Calculations on an O atom (bonded to 1 In, 1 Ga and 2 Zn; 3.16 Å from the defect) at an O vacancy (charge +2; the missing O was bonded to 3 In and 1 Zn; nearest metals Zn at 1.9 Å, In at 1.9 Å, In at 2.6 Å, In at 2.9 Å and In at 3.0 Å) in amorphous In-Ga-Zn oxide (In:Ga:Zn = 3:1:2) with DFT-r2SCAN (remark: such values missed their lab check; a learned potential made the glass) yield a quadrupole coupling C_Q of ¹⁷O of -3.36 MHz and a field-gradient asymmetry η of 0.76.
With LAK on r²SCAN geometries, we obtain for an O atom (bonded to 2 In, 1 Ga and 1 Zn; 4.00 Å from the defect) at interstitial H (charge -1; as H on metal; nearest metals In at 1.7 Å, In at 2.1 Å, Zn at 2.5 Å, In at 3.2 Å and In at 3.4 Å) in amorphous multicomponent oxide with In, Ga and Zn cations in a mole ratio of 2:1:1 (remark: such values missed their lab check; a learned potential made the glass; usually not the lowest form at this charge; includes a lasting rearrangement of the glass) a quadrupole coupling C_Q of ¹⁷O of 1.89 MHz.
With HSE06 on r²SCAN geometries, we obtain for an O atom (bonded to 3 In; 3.24 Å from the defect) at interstitial H (charge +1; as a hydroxyl; nearest metals In at 2.6 Å, In at 2.6 Å, In at 2.8 Å, Ga at 3.3 Å and In at 3.3 Å) in amorphous-phase InGaZnO4 (remark: such values missed their lab check; a learned potential made the glass) a quadrupole coupling C_Q of ¹⁷O of 5.13 MHz.
With DFT-r2SCAN, we obtain for an O atom (bonded to 2 In and 1 Ga; 3.33 Å from the defect) at an O vacancy holding one H (charge -1; as H on metal; the missing O was bonded to 3 In; nearest metals In at 2.1 Å, In at 2.1 Å, In at 3.1 Å, In at 3.6 Å and Ga at 3.7 Å) in amorphous In-Ga-Zn oxide (In:Ga:Zn = 10:1:1) (remark: such values missed their lab check; a learned potential made the glass; it may ionize in a larger cell; metals trap two of the electrons, and in HSE06 such forms are almost never as stable as charge +1; includes a lasting rearrangement of the glass) a quadrupole coupling C_Q of ¹⁷O of 5.25 MHz and a field-gradient asymmetry η of 0.73.
With LAK on r²SCAN geometries, we obtain for an O atom (bonded to 3 In and 1 Zn; 2.87 Å from the defect) at an O vacancy holding two H (charge +2; as one H on metal and a hydroxyl; the missing O was bonded to 2 In and 2 Ga; nearest metals Ga at 1.8 Å, Ga at 2.2 Å, In at 2.4 Å, In at 2.5 Å and Zn at 3.5 Å) in amorphous multicomponent oxide with In, Ga and Zn cations in a mole ratio of 4:2:3 (remark: such values missed their lab check; a learned potential made the glass) a quadrupole coupling C_Q of ¹⁷O of -2.06 MHz.
Calculations on an O atom (bonded to 3 Ga; 3.79 Å from the defect) at interstitial H (charge +1; as a hydroxyl; nearest metals Ga at 2.4 Å, Ga at 2.5 Å, Ga at 2.7 Å, Ga at 3.1 Å and Ga at 3.3 Å) in amorphous-phase Ga2O3 with DFT-r2SCAN (remark: such values missed their lab check; a learned potential made the glass; includes a lasting rearrangement of the glass) yield a quadrupole coupling C_Q of ¹⁷O of 6.17 MHz and a field-gradient asymmetry η of 0.35.
With DFT-r2SCAN, we obtain for an O atom (bonded to 1 In and 3 Zn; 3.13 Å from the defect) at an O vacancy holding one H (charge +1; as H on metal; the missing O was bonded to 1 In, 1 Ga and 2 Zn; nearest metals Ga at 1.9 Å, Zn at 2.0 Å, In at 2.5 Å, Zn at 2.6 Å and Zn at 3.3 Å) in amorphous multicomponent oxide with In, Ga and Zn cations in a mole ratio of 1:1:4 (remark: such values missed their lab check; a learned potential made the glass; the sign means little, as η is near 1) a quadrupole coupling C_Q of ¹⁷O of 3.12 MHz and a field-gradient asymmetry η of 0.94.
Calculations on an O atom (bonded to 2 In and 1 Ga; 3.87 Å from the defect) at interstitial H (charge -1; as H on metal; nearest metals In at 1.9 Å, In at 2.0 Å, Ga at 2.8 Å, Ga at 3.2 Å and In at 3.4 Å) in amorphous In-Ga oxide (In:Ga = 3:1) with DFT-r2SCAN (remark: such values missed their lab check; a learned potential made the glass; usually not the lowest form at this charge) yield a quadrupole coupling C_Q of ¹⁷O of 5.23 MHz and a field-gradient asymmetry η of 0.39.
Calculations on an O atom (bonded to 2 In and 1 Zn at 1.92 to 2.11 Å) in amorphous In-Ga-Zn oxide (In:Ga:Zn = 1:3:2) (defect-free, quenched sample 5) with r²SCAN with semicore states (remark: such values missed their lab check; a learned potential made the glass) yield a quadrupole coupling C_Q of ¹⁷O of 5.33 MHz.
With LAK on r²SCAN geometries, we obtain for an O atom (bonded to 1 Ga and 2 Zn; 3.21 Å from the defect) at interstitial H (charge +1; as a hydroxyl; nearest metals Zn at 2.4 Å, Zn at 2.5 Å, Zn at 2.5 Å, Zn at 2.6 Å and Ga at 2.8 Å) in amorphous multicomponent oxide with In, Ga and Zn cations in a mole ratio of 1:3:6 (remark: such values missed their lab check; a learned potential made the glass) a quadrupole coupling C_Q of ¹⁷O of 4.83 MHz.
With LAK on r²SCAN geometries, we obtain for an O atom (bonded to 3 Ga; 2.68 Å from the defect) at an O vacancy holding one H (charge +1; as H on metal; the missing O was bonded to 3 Ga; nearest metals Ga at 1.8 Å, Ga at 2.0 Å, Ga at 2.3 Å, Zn at 3.2 Å and Ga at 3.3 Å) in a-Ga-Zn-O (cation ratio Ga:Zn = 2:1) (remark: such values missed their lab check; a learned potential made the glass) a quadrupole coupling C_Q of ¹⁷O of 5.61 MHz.
Calculations on an O atom (bonded to 1 In and 3 Zn; 2.80 Å from the defect) at an O vacancy holding one H (charge +1; as H on metal; the missing O was bonded to 4 Zn; nearest metals Zn at 1.8 Å, Zn at 1.8 Å, Zn at 2.4 Å, Zn at 2.9 Å and Zn at 3.1 Å) in a-In-Zn-O (cation ratio In:Zn = 1:5) with HSE06 on r²SCAN geometries (remark: such values missed their lab check; a learned potential made the glass; the sign means little, as η is near 1) yield a quadrupole coupling C_Q of ¹⁷O of 1.20 MHz.
Calculations on an O atom (bonded to 2 In and 2 Zn; 3.48 Å from the defect) at an O vacancy (charge +2; the missing O was bonded to 3 In and 1 Zn; nearest metals Zn at 2.1 Å, In at 2.2 Å, In at 2.5 Å, In at 2.7 Å and Zn at 3.4 Å) in a-In-Zn-O (cation ratio In:Zn = 1:1) with HSE06 on r²SCAN geometries (remark: such values missed their lab check; a learned potential made the glass) yield a quadrupole coupling C_Q of ¹⁷O of -1.45 MHz.
Calculations on an O atom (bonded to 1 In, 1 Ga and 2 Zn at 1.86 to 2.49 Å) in amorphous multicomponent oxide with In, Ga and Zn cations in a mole ratio of 1:2:1 (quenched, defect-free, sample ID 1) with HSE06 on r²SCAN geometries (remark: such values missed their lab check; a learned potential made the glass) yield a quadrupole coupling C_Q of ¹⁷O of -4.34 MHz.
With HSE06 on r²SCAN geometries, we obtain for an O atom (neighbours Zn at 2.03 Å (which has 5 O), In at 2.04 Å (5 O), Zn at 2.05 Å (4 O), Zn at 2.11 Å (4 O); 2.87 Å from the defect) at interstitial H (charge -1; as H on metal; nearest metals Zn at 1.7 Å, Zn at 1.8 Å, In at 2.7 Å, Zn at 2.7 Å and Zn at 2.9 Å) in a-In-Zn-O (cation ratio In:Zn = 1:3) (remark: such values missed their lab check; a learned potential made the glass; usually not the lowest form at this charge; the sign means little, as η is near 1) a quadrupole coupling C_Q of ¹⁷O of 2.31 MHz and a field-gradient asymmetry η of 1.
With DFT-r2SCAN, we obtain for an O atom (bonded to 1 In and 2 Zn; 2.99 Å from the defect) at interstitial H (charge +1; as a hydroxyl; nearest metals Zn at 2.2 Å, Zn at 2.5 Å, In at 2.6 Å, In at 2.8 Å and In at 2.8 Å) in amorphous multicomponent oxide with In, Ga and Zn cations in a mole ratio of 1:1:2 (remark: such values missed their lab check; a learned potential made the glass) a quadrupole coupling C_Q of ¹⁷O of 6.03 MHz and a field-gradient asymmetry η of 0.46.